Calculated properties

Ni monomer at a step with a close-packed edge row on Ni(100); transition-state theory on RPBE (remark: the same calculation in r2SCAN+rVV10 missed its lab check on barriers); rate per path of hopping along the step's foot (25 °C): 690000 s⁻¹; rate per path of hopping along the step's foot (100 °C): 1.6e+07 s⁻¹; rate per path of hopping along the step's foot (250 °C): 5.9e+08 s⁻¹; rate per path of hopping along the step's foot (400 °C): 4.3e+09 s⁻¹
pristine Ru(0001) slab, band of the symmetric W-F stretch of F bonded to Ru and W (one mode per cell) at the reacting site before the step WF5* → WF4* + F* (earlier: WF6 dissociates at its bond to F), 1.0 nm² supercell; DFT-PBEsol; mean length of the stretching bonds: 1.970 Å
wurtzite AlN (P63mc), Ca on Al's site next to Zr on Al's site, charge +1, spin 1/2, about C1 symmetry, nucleus: Al with 4 N at 1.86 to 1.94 Å, 1.94 Å from the atom with the most spin; PBEsol on HSE06 geometries (remark: the isotropic part lacks core polarization); isotropic ²⁷Al hyperfine coupling a: -14.6 MHz; axial ²⁷Al hyperfine coupling b (A∥ = a + 2b): 0.61 MHz
C substituting for Si at the metastable form of the coincidence interface of Si-terminated NiSi2(111) with O-terminated α-quartz SiO2(0001), site of lowest segregation energy, one solute atom per 0.88 nm², near-coincidence match of 7:4 surface cells, in-plane rotation 19.1°, misfit accommodated by straining SiO2 2.4% and 2.4%; DFT-r2SCAN (remark: an idealized interface, with no sites tried inside the SiO2; the partner has distorted; the clean interface may be only metastable); shortest C-Si distance from the solute: 1.88 Å; shortest C-Ni distance from the solute: 2.25 Å; Bader charge of the C solute: -2.31 e; Voronoi volume of the C solute: 12.5 Å³
anatase TiO2 (I41/amd), Cr on Ti's site, charge +2, spin 1, about Cs symmetry, nucleus: O with 1 Cr at 1.87 Å and 2 Ti at 2.00 to 2.01 Å, 1.87 Å from the atom with the most spin, mean of 2 alike; PBEsol on HSE06 geometries (remark: a lower, rearranged state exists; the ground state is unsure; not a gapped ground state in this method); isotropic ¹⁷O hyperfine coupling a: -3.28 MHz; axial ¹⁷O hyperfine coupling b (A∥ = a + 2b): -6.88 MHz; quadrupole coupling eQVzz/h of ¹⁷O: -2.89 MHz; net spin on the atom (in its Voronoi cell): 0.118 electrons
single Zr atom on Se-deficient freestanding monolayer InSe, one Se atom removed from the top surface, landing site when arriving from above, periodic 63-atom sheet; r²SCAN+rVV10; highest filled level relative to the vacuum (on the atom's side): -5.18 eV; lowest empty level relative to the vacuum (on the atom's side): -4.11 eV
perovskite CaTiO3 with 1 K for Ca and 1 Nb for Ti in 8 formula units, one quasi-random cell, stress-free, space group P1, pseudocubic axes a ≤ b ≤ c; PBEsol on r²SCAN+rVV10 geometries (remark: this method missed its lab check); optical permittivity along a: 6.19; optical permittivity along b: 6.08; optical permittivity along c: 6.09
diamond cubic Si (Fd-3m), Au_Si-Fe_i pair, charge 0, spin 3/2, about Cs symmetry, nucleus: Si with 4 Si at 2.34 to 2.35 Å, 4.74 Å from the atom with the most spin, mean of 2 alike; DD-PBE0 on HSE06 geometries; net spin on the atom (in its Voronoi cell): 0.025 electrons
AlF3, knocked-on aluminum atom, α-AlF3, 6 F neighbours, 176-atom supercell at 0 K, PKA direction [1 -0.14 -0.86 -0.18], 22° from the closest bond direction, impact parameter 0.5 Å with the F atom 4.1 Å ahead, single trajectory at E_PKA = 56.3 eV; r²SCAN molecular dynamics; time of the highest potential energy: 78.7 fs; distance of the struck atom from its site (at the highest potential energy): 3.94 Å; closest Al-Al approach in the cell: 2.31 Å; closest Al-F approach in the cell: 1.10 Å; closest F-F approach in the cell: 1.31 Å
MgCp2 adsorbed on hydroxylated α-Al2O3(0001), with 15.3 bridging OH per nm², molecularly adsorbed at 0.73 per nm²; r²SCAN+rVV10 (remark: partly dissociated, with a bond stretched by over 18%); vacuum level shift on adsorption: 2.06 eV
C on Si's site near the interface of nitrided SiO2 on the polar faces of 4H-SiC, 0.9 Å into the amorphous SiO2 from interface 2, the C face, (000-1), of 4H-SiC against nitrided SiO2, at a site bonded to 1 C + 3 O; HISS (remark: one site in one model; shallow levels aren't counted; includes a wider rearrangement of the stack); stable charge with the Fermi level at the VBM of 4H-SiC: 2 e; stable charge with the Fermi level at the CBM of 4H-SiC: 0.00 e
third transition state in the aqueous cleavage of the Si-H bond of Si(SiH3)2(OH)-H (a cluster model of silicon) by OH⁻, 3 further explicit waters, etchant at 1 mol/L, associative path; at this point: H transfer; B3LYP-D4/C-PCM; Si-H distance (bond to the leaving group): 3.419 Å; magnitude of the imaginary frequency: 1006 cm-1
gaseous Sn(iPr), name: isopropyltin; G0W0@ωB97X-D3(BJ)//ωB97X-D3(BJ) (remark: not checked against measurements); binding energy of occupied level 13 (counted from the highest, with levels of like energy grouped): 19.0 eV; binding energy of occupied level 14 (counted from the highest, with levels of like energy grouped): 22.3 eV; binding energy of occupied level 15 (counted from the highest, with levels of like energy grouped): 24.6 eV
reaction Ni(CH3CH(CH2)CH3)Cl* + H* → NiCl* + CH3CH(CH3)CH3* on Al-terminated NiAl(100); optB88-vdW//rev-vdW-DF2 (remark: the same calculation in rev-vdW-DF2 missed its lab check); activation barrier from the separately adsorbed reactants: 1.08 eV
aqueous cleavage of the Ge-Si bond of Ge(OH)2-Si on an edge of a ten-atom cage cut from silicon and capped with H, as on a (100) face, with Si elsewhere (a cluster model of SiGe) by F⁻, 3 additional explicit H₂O, etchant at 1 mol L⁻¹, associative reaction path; ωB97M-V/SMD//B3LYP-D4 (remark: this method missed its lab check); electronic energy of the reactant complex relative to the separated reactants: -59.8 kJ/mol; electronic energy of the first transition state relative to the separated reactants (Ge-F forms): -39.8 kJ/mol; electronic energy of the first intermediate relative to the separated reactants (adduct): -46.4 kJ/mol; electronic energy of the second intermediate relative to the separated reactants (with the bond broken and a new group on the center): 24.7 kJ/mol; electronic energy of the third transition state relative to the separated reactants (H transfer): 56.6 kJ/mol; electronic energy of the product complex relative to the separated reactants: -21.2 kJ/mol
C_O with added F near the a-Al2O3/a-InGaZnO4 interface, 2.8 Å from interface 1 on the amorphous InGaZnO4 side; HISS (remark: one site in one model; includes a wider rearrangement of the stack; an unsure charge correction; not checked against measurements); binding energy (positive if bound) relative to a free F atom (Fermi level at the VBM of amorphous InGaZnO4): 1.06 eV; binding energy (positive if bound) relative to a free F atom (Fermi level at mid-gap of amorphous InGaZnO4): 2.84 eV
gaseous SF3Br, name: bromotrifluorosulfur; binary-encounter-Bethe (BEB) theory on G0W0 levels//ωB97X-D3(BJ) (remark: not checked against measurements); electron energy at the peak of the ionization cross section: 93 eV
the gas-phase protolysis Ru(acac)2(CO)2 + HI → Ru(acac)I(CO)2 + Hacac, Hacac: acetylacetone (enol), acac: acetylacetonate; r²SCAN-D4//ωB97X-D3(BJ) (remark: the same calculation in ωB97M-V missed its lab check on transition metals' reaction enthalpies); reaction enthalpy at 298 K: 39.0 kJ/mol
Rh (Fm-3m), pair of substitutional manganese (replacing rhodium) and interstitial oxygen atoms, supercell: 108 sites, separation: 1.81 Å, shared host neighbors: none, Rh neighbors of O: 3; RPBE on rescaled r²SCAN geometries (remark: not checked against measurements); binding energy (positive if they attract): 0.656 eV
hydroxylated (101) face of α-cristobalite SiO2 with 4.9 OH nm⁻² present as single silanols, band of the Si-O stretch of OH bonded to Si (mixed with the bend of OH bonded to Si; motion of the slab's own bonds; 6 modes per cell) at the reacting site before the step O-H* + HfCp2Me2 → O-Hf(C5H5)2Me* + CH4, 1.6 nm² supercell; r²SCAN+rVV10 (remark: such values missed their lab check in r2SCAN+rVV10); harmonic wavenumber of the band's lowest mode: 890 cm-1; harmonic wavenumber of the band's highest mode: 957 cm-1; harmonic wavenumber (as seen by a field normal to the surface): 924 cm-1; harmonic wavenumber (as seen by a field parallel to the surface): 911 cm-1
gas-phase formation of In(SiCl3)F2 and SiCl3F from InF3 and Si2Cl6 by silylation; r²SCAN-D4//ωB97X-D3(BJ) (remark: not checked against measurements); reaction enthalpy at 298 K: -145.1 kJ/mol
free-standing HfO2 slab (parent phase: tetragonal P42/nmc, orientation: (101), cation layers: 6), indexed on a 3.6 × 3.6 × 5.2 Å cell, with 2 H2O taken up on each face, doped with 1 Si for Hf per 45 Å² cell, dopants in the outermost cation layer at the face with the lower vacuum level before doping; r²SCAN on r²SCAN+rVV10 geometries (remark: not checked against measurements; includes the doped film's leaving its phase); solution energy (taking up α-cristobalite and giving off monoclinic HfO2): 0.096 eV per Si
Si-terminated HfSi(210) slab with SiBrCl2 adsorbed (bulk axes b < c < a); optB88-vdW//rev-vdW-DF2 (remark: the same calculation in rev-vdW-DF2 missed its lab check; some starts fell apart, so it may be short-lived); formation energy (against HCl(g), SiH4(g), HBr(g) and H2(g)): -4.49 eV
an extra Ar atom in amorphous TiSi, in one cell, at the highest saddle of the easiest endless path, with nearby atoms Ti 2.34, Ti 2.40, Ti 2.45, Si 2.68 Å away, without zero-point energy; DFT-r2SCAN (remark: not checked against measurements; a site's energy may be too low, if the glass itself settled; a most stable site has a host atom moved to another place, and a lower one may have been missed; the chain of hops may not join up in DFT; for H in metallic glasses such barriers are mostly above the measured ones; a learned potential made the glass); activation energy of diffusion: 3.12 eV